Computed values

According to r²SCAN, LaPtAg (space group Pnma) has a net magnetization of 0.00 Bohr magnetons per atom.
At the r2SCAN+U level, MnPaF₆ (space group Fm3̄m, no. 225) shows an average volume per atom of 20.1 A^3/atom.
At the r²SCAN level, Gd₂H₄Te (space group R3̄m, no. 166) shows an average volume per atom of 14.3 A^3/atom.
According to GGA-PBE, C15 HfV₂ has a net magnetization of 0.00 Bohr magnetons per atom.